| formula | space group | system | method | remark | result |
|---|---|---|---|---|---|
| a shorted capacitor of polar (Pca21) Hf0.5Zr0.5O2 (111) between Pt(111) electrodes | - | 6 cation planes thick, ordered alloy, fcc Pt strained to fit the film, abrupt single-domain model, polarization counted from cubic fluorite, with 1/2 O added for each outermost cation at its top interface, at the bottom electrode | PBEsol with a finer k-mesh on r²SCAN+rVV10 geometries | the same calculation in r2SCAN+rVV10 missed its lab check; an electrode reconstructed; includes any change in the interface's bonding | electron barrier with polarization pointing away from the electrode minus that with it pointing toward the electrode 0.19 eV |
| baddeleyite (zirconium dioxide) | - | nitrogen incorporated on the oxygen sublattice, O site with 3 Zr ligands, mean bond length 2.09 Å, net spin moment 0 μB when the charge is +1 and 1 μB when it is 0 | DD-r²SCAN | one charge is never the lowest (negative U); a lower electronic state was found; one vibration describes it poorly; the host also self-traps holes; from an extrapolated curve; such barriers missed their lab check, and real ones can be far lower | Marcus hole-capture barrier, q = 0 0.10 eV |
| adsorbed XeF2 on hydroxylated bixbyite-type In2O3(111), 3.4 bridging OH/nm² | - | coverage 0.56 per nm², reacted: split into Xe (unbound) and 2 × F (on In), 2 Xe-F bonds opened | r²SCAN+rVV10 | not checked against measurements; other products may be lower | E_ads for reactive adsorption from the gas phase (negative if exothermic) -1.95 eV |
| gas-phase ligand exchange Cu(hfac)(cod) + AlH3 → CuH(cod) + AlH2(hfac) | - | cod: 1,5-cyclooctadiene, hfac: hexafluoroacetylacetonate | r²SCAN-D4//ωB97X-D3(BJ) | not checked against measurements | ΔH_TS (298 K, singlet, step 2 of 2, vs. separated reactants) -119.0 kJ/mol |
| the aqueous cleavage of the Hf-N bond of HfF3-NHHf(OH)3 (a cluster model of the oxidised surface of a nitride of Hf) by acid hydrolysis with H3O⁺ | - | 3 further explicit waters, etchant at 1 mol/L, hydrolysis | PBE0-D3(BJ)/SMD//B3LYP-D4 | this method missed its lab check; the change with temperature is unreliable; the metal has fewer neighbors than in many solids, so may react far more easily than its film; the metal may hold too few waters; ωB97M-V's barriers on metals are below measured ones; forms with a further bridge, which can be much lower, were left out | log10 k (Eyring, per bond, k in s⁻¹, 80 °C, 1 M etchant) 2.5; log10 k (Eyring, per bond, k in s⁻¹, 160 °C, 1 M etchant) 4.5 |
| a-In-Zn-O (cation ratio In:Zn = 1:2) | - | O atom (neighbours Zn at 2.02 Å (which has 5 O), Zn at 2.06 Å (4 O), In at 2.38 Å (6 O), In at 2.41 Å (6 O), In at 2.42 Å (6 O)), pristine, quenched model 4 | LAK ΔSCF on r²SCAN geometries | not checked against measurements; a learned potential made the glass | O 1s core-level shift (CLS) from the mean O binding energy in the pristine film 0.00 eV |
| the reaction Ti(N(CH3)2)2Cl2* → Ti(N(CH3)2)2Cl* + Cl* on Al-terminated Al3Ti(110) precovered with 2.9 CH3CH(CH2)CH3 per nm² | - | 1.4 nm² cell | RPBE//rev-vdW-DF2 | the barrier may be too high, as the path starts above the reactants' lowest state; the layer rearranges into a higher form than its reference, and a lower one may exist; the search may have missed a lower arrangement of the layer | apparent activation energy relative to the gas-phase reactant 2.72 eV; ΔΔE_TS (covered − clean, each vs. gas phase) 2.49 eV |
| divanadium nitride | P-31m | boron in an interstitial position, B2H6 and H2 partial pressures of 1 bar each, compound formation neglected | RPBE on rescaled r²SCAN geometries | not checked against measurements; the lowest interstitial has a host atom off its site, which may take a high barrier to reach; in the undisturbed crystal it would dissolve less, bind to vacancies more strongly and perhaps move faster; beyond the dilute limit, so only a formal value | log10 of the equilibrium concentration of dissolved B in atoms per host atom at 400 °C 0.3; log10 of the equilibrium concentration of dissolved B in atoms per host atom at 800 °C 2.0 |
| amorphous In-Ga-Zn oxide (In:Ga:Zn = 3:2:1) | - | O atom (bonded to 3 Ga; 3.07 Å from the defect) at an O vacancy (charge 0; the missing O was bonded to 2 In and 1 Ga; nearest metals In at 1.7 Å, In at 1.9 Å, Ga at 2.6 Å, Ga at 3.1 Å and Ga at 3.4 Å) | HSE06 on r²SCAN geometries | such values missed their lab check; a learned potential made the glass | oxygen-17 quadrupolar coupling C_Q 5.29 MHz |
| Si-Si bond oxidation by H2O2 in water (silicon cluster model Si(SiH3)(OH)2-SiH3) | - | 2 more waters included explicitly, 1 mol dm⁻³ etchant, oxidation proceeds stepwise | r²SCAN-D4/SMD//B3LYP-D4 | this method missed its lab check; in ωB97M-V/SMD it lies below a neighboring minimum, so is no barrier from that side | Gibbs energy change at 25 °C on going from the separated reactants to transition state 1 (Si-O formation accompanied by 2 H transfers) 58.5 kJ/mol; relative free energy of the second transition structure (H transfer) at 25 °C, with the sum of the isolated reactants set to zero 58.2 kJ/mol |
| gas-phase ligand exchange between GaH(CH3)2 and AlH3 to form GaH2(CH3) and AlH2(CH3) | - | - | transition-state theory with Eckart tunneling on ωB97M-V//ωB97X-D3(BJ) | not checked against measurements; in ωB97M-V at 300 °C it's limited by collisions, so only an upper bound; overstated, as the saddle lies below the reactants | log10 of the reaction efficiency k/k_coll at 100 °C in the high-pressure limit 0.0; log10 of the reaction efficiency k/k_coll at 200 °C in the high-pressure limit 0.0; log10 of the reaction efficiency k/k_coll at 300 °C in the high-pressure limit -0.1; log10 of the reaction efficiency k/k_coll at 400 °C in the high-pressure limit -0.4 |
| AlH2Cl* dissociating to AlHCl* + H* on Al/Cu-terminated θ-CuAl2(101) | - | - | rev-vdW-DF2 | this method puts whole depositions too far uphill | surface reaction energy ΔE, each adsorbate in its own cell -0.15 eV |